First-principles data

formula & space group & theory & calculated band gap [eV] \\
\hline
Sr$_2$SeTe & #166 & MVS & 2.47 \\